DFT results

Q: What does r2SCAN meta-GGA give for TiRuRhGa [F-43m]?
A: The rms displacement along one axis at 0 K (Ti) is 0.039 Å, the rms displacement along one axis at 0 K (Ru) is 0.031 Å, the rms displacement along one axis at 0 K (Rh) is 0.032 Å and the rms displacement along one axis at 0 K (Ga) is 0.037 Å.

Q: What does r2SCAN with spin–orbit coupling give for hole transport in BaAl2(P2O7)2 [P-1]?
A: The highest power factor over relaxation time (300 K) is 10 ×10¹⁰ W/(m K² s), the highest power factor over relaxation time (600 K) is 14 ×10¹⁰ W/(m K² s) and the highest power factor over relaxation time (900 K) is 14 ×10¹⁰ W/(m K² s).

Q: What does r2SCAN+U and HSE06 give for Mn2VO5 [C2/c]?
A: The highest polar longitudinal frequency is 932 cm-1.

Task: estimate the r2SCAN meta-GGA result for LaAuOS [Cmme].
Answer: volume 19.5 Å³/atom

Q: What does r2SCAN with spin–orbit coupling give for negative charge carriers (e⁻) in C6H12CaO14P2 [P-1]?
A: The Seebeck coefficient at 900 K (doping 1e+18 per cm³) is -731 μV/K, the Seebeck coefficient at 900 K (doping 1e+19 per cm³) is -533 μV/K, the Seebeck coefficient at 900 K (doping 1e+20 per cm³) is -334 μV/K and the Seebeck coefficient at 900 K (doping 1e+21 per cm³) is -129 μV/K.

Q: What does r2SCAN+U give for NiV2O6 [P-1]?
A: The magnetisation is 0.24 T.

Task: estimate the r2SCAN meta-GGA result for Zn3ScGaO6 [R3m].
Answer: rms displacement along one axis at 0 K (Zn) 0.042 Å, rms displacement along one axis at 0 K (Sc) 0.042 Å, rms displacement along one axis at 0 K (Ga) 0.036 Å and rms displacement along one axis at 0 K (O) 0.053 Å

Task: estimate the r2SCAN+rVV10 and r2SCAN result for BaAg2SnTe3S [P1] (remark: signs depend on the cell's orientation).
Answer: piezoelectric stress coefficient (e11) -0.34 C/m², piezoelectric stress coefficient (e12) 0.02 C/m², piezoelectric stress coefficient (e13) 0.27 C/m², piezoelectric stress coefficient (e14) 0.10 C/m², piezoelectric stress coefficient (e15) -0.16 C/m² and piezoelectric stress coefficient (e16) -0.26 C/m²

Q: What does r2SCAN meta-GGA give for Zr3Al4C6 [R-3m] (temperature: 300 K)?
A: The median speed (heat carriers along the best direction) is 2.9 km/s and the median lifetime (heat carriers along the best direction) is 9.2 ps.

Q: What does r2SCAN+rVV10 give for Sn3GeTe4 [R3m]?
A: The mean phonon frequency is 86 cm-1, the Debye temperature of the mean phonon frequency is 165 K, the widest phonon gap is 0 cm-1, the zero point energy is 16.0 meV/atom and the isochoric specific heat at 298 K is 0.209 J/(g K).

Q: What does r2SCAN meta-GGA give for Na2Zn2Si2O7 [Ama2] (at 600 K)?
A: The cubic forces at classical thermal displacements percent of harmonic is 22, the four phonon percent of heat carrying phonons scattering is 25 and the tunnelling percent of conductivity is 37.

Q: What does r2SCAN+rVV10 give for HfGeS3 [Pnma] (temperature: 300 K)?
A: The median speed (heat carriers along the worst direction) is 1.2 km/s and the median lifetime (heat carriers along the worst direction) is 40 ps.

Q: What does r2SCAN meta-GGA give for La3InO6 [Cmc21] (remark: signs depend on the cell's orientation)?
A: The piezoelectric stress coefficient (e15) is 0.29 C/m², the piezoelectric stress coefficient (e24) is 0.37 C/m², the piezoelectric stress coefficient (e31) is -0.07 C/m², the piezoelectric stress coefficient (e32) is 0.08 C/m² and the piezoelectric stress coefficient (e33) is 0.22 C/m².

Q: What does r2SCAN meta-GGA give for KEuPdO3 [C2/m] (temperature: 300 K)?
A: The lattice thermal conductivity is 3.4 W/(m K), the isotopically pure lattice thermal conductivity is 3.4 W/(m K), the lattice thermal conductivity in 100 nm grains is 2.4 W/(m K), the lattice thermal diffusivity is 1.4 mm²/s, the isochoric heat capacity is 2.34 MJ/(m³ K) and the heat capacity weighted anharmonic linewidth percent of frequency is 5.6.

Q: What does r2SCAN meta-GGA give for Y3NiAlS7 [P63]?
A: The highest phonon frequency is 499 cm-1, the highest longitudinal phonon frequency at gamma is 498 cm-1, the mean phonon frequency is 217 cm-1, the Debye temperature of the mean phonon frequency is 417 K, the widest phonon gap is 71 cm-1 and the zero point energy is 40.4 meV/atom.

Task: estimate the r2SCAN+U result for the Sr 3d5/2 XPS peak of Ruddlesden–Popper Sr3V2O7.
Answer: binding energy from the valence band top 133.08 eV

Task: estimate the r2SCAN+rVV10 result for In2GeS [I-42d].
Answer: percent change of axes for 1 percent of volume (a) 0.35 and percent change of axes for 1 percent of volume (c) 0.29

Task: estimate the r2SCAN with spin–orbit coupling result for hole transport in β-BaHf(PO4)2 (remark: The holes are so heavy that they may hop rather than move in bands, which the calculation assumes).
Answer: highest power factor over relaxation time (300 K) 18 ×10¹⁰ W/(m K² s), highest power factor over relaxation time (600 K) 23 ×10¹⁰ W/(m K² s) and highest power factor over relaxation time (900 K) 26 ×10¹⁰ W/(m K² s)

Task: estimate the r2SCAN+rVV10 result for C12H16CoN2O8 [Imm2].
Answer: highest mode slope -9.7 cm-1/GPa, highest mode Gruneisen parameter -0.09 and bulk modulus 32 GPa

Task: estimate the r2SCAN and HSE06 result for KCoAu3(CN)6 [P312].
Answer: largest harvesting figure 0.44 GPa

Task: estimate the r2SCAN meta-GGA result for the Sc 2p XPS peak of ScAl7N8 [Cm] (reference: scandium, in space group 194).
Answer: binding energy from the valence band top 397.18 eV, binding energy shift -1.12 eV, initial state part of the shift -3.48 eV and screening part of the shift 2.36 eV

Task: estimate the r2SCAN+rVV10 result for Sr4BiAsO [I4mm] (temperature: 600 K).
Answer: frequency below which heat is carried (50%) 37 cm-1 and frequency below which heat is carried (90%) 214 cm-1

Q: What does r2SCAN with spin–orbit coupling give for BaCuSb [P63/mmc] (remark: The undoped crystal's own electrons and holes change the coefficient by 10 μV/K or more up to 10²⁰ per cm³ at 300 K, up to 10²⁰ at 600 K and up to 10²⁰ at 900 K, and the second set's often at heavier doping and lower temperature too. Those values, of which some even have their sign reversed, hang on the overlap, and on giving electrons and holes the same relaxation time. r2SCAN can close a real gap. HSE06 gives these bands no gap)?
A: The undoped Seebeck coefficient (a, 300 K) is -10 μV/K, the undoped Seebeck coefficient (a, 600 K) is 3 μV/K, the undoped Seebeck coefficient (a, 900 K) is 12 μV/K, the undoped Seebeck coefficient (c, 300 K) is -54 μV/K, the undoped Seebeck coefficient (c, 600 K) is -63 μV/K and the undoped Seebeck coefficient (c, 900 K) is -64 μV/K.

Q: What does r2SCAN+rVV10 give for CsScGeS3 [P21/m] (at 600 K)?
A: The frequency below which heat is carried (50%) is 48 cm-1 and the frequency below which heat is carried (90%) is 189 cm-1.